Computed values

Calculations on LuMoO₄ (021) (C2/c, no. 15) with DFT (r2SCAN) (remark: perhaps lowered by a distortion) yield a γ_surf of 1.11 J m-2.
With DFT (r2SCAN), we obtain for DyNi₆Si₄ (0001) (P-6m2, no. 187) (NM calculation) a γ_surf of 2.01 J m-2.
Calculations on Al₃InN₄ (31-3) (Cm, no. 8) with DFT (r2SCAN) yield a γ_surf of 1.98 J m-2.
With DFT (r2SCAN), we obtain for Nb₂Pd₉Zr (118) (I4/mmm, no. 139) a γ_surf of 2.00 J m-2.